DFT results

## SrMoF6 (1 1 0) surface [I4/m], 4.3 Å film
DFT-PBEsol results
specific surface energy: 0.28 J/m2

## PbO (0 0 1) surface [P212121], 13.0 Å film
DFT-HSE06 results
specific surface energy: 0.23 J/m2

## Sr3Pd2Ge4 (0 0 1) surface [C2/m], 17.5 Å film
MACE-MPA-0 (machine-learned potential) results
specific surface energy: 0.70 J/m2

## Nb4InC2Bi (11-20) surface [P-6m2], 8.1 Å film
DFT-HSE06 results
remark: doubtful: it includes the strain energy of another functional's geometry
specific surface energy: 1.95 J/m2

## Cs2SCl4Br2 (1 0 1) surface [I4/mmm], 11.9 Å film
WC results
remark: doubtful: it includes the strain energy of another functional's geometry
specific surface energy: 0.06 J/m2

## ordered SrMg0.5Zn0.5 (1 1 0) surface [P4/mmm], 13.7 Å film
DFT-r2SCAN results
specific surface energy: 0.54 J/m2

## TbNi2B2C (1 0 0) surface [I4/mmm], 3.5 Å film
DFT-HSE06 results
remark: doubtful: it includes the strain energy of another functional's geometry
specific surface energy: 2.21 J/m2

## Au5Zn2Al2 (1 1 0) surface [C2/m], 8.2 Å film
DFT-HSE06 results
remark: doubtful: it includes the strain energy of another functional's geometry
specific surface energy: 0.93 J/m2

## Nb3V3Pt2 (10-10) surface [R32], 10.1 Å film
DFT-r2SCAN results
specific surface energy: 2.71 J/m2

## YCo2BGe (1 0 0) surface [I4mm], 3.7 Å film
vdW-DF3-opt1 results
remark: doubtful: it includes the strain energy of another functional's geometry
specific surface energy: 2.27 J/m2

## half-Heusler HfRuSb (1 1 0) surface, 4.4 Å film
HISS results
remark: doubtful: it includes the strain energy of another functional's geometry
specific surface energy: 1.60 J/m2

## Sc2PdCu (1 1 0) surface [P4/mmm], 6.9 Å film
DFT-PBEsol results
specific surface energy: 1.41 J/m2

## Ca4BiTe2I (1 0 0) surface [I4/mmm], 12.7 Å film
DFT (LDA) results
remark: doubtful: it includes the strain energy of another functional's geometry
specific surface energy: 0.43 J/m2

## YScIn2N4 [P21/m], (010) surface, 5.0 Å film
DFT-PBEsol results
specific surface energy: 2.05 J/m2

## ordered In0.4Al0.6P0.4As0.6 (1 0 0) surface [C2], 9.1 Å film
PET-OMAD-S (machine-learned potential) results
specific surface energy: 0.96 J/m2

## TiNb2Mo (1 1 0) surface [Fm-3m], 4.5 Å film
r2SCAN+SOC results
remark: doubtful: it includes the strain energy of another functional's geometry
specific surface energy: 2.25 J/m2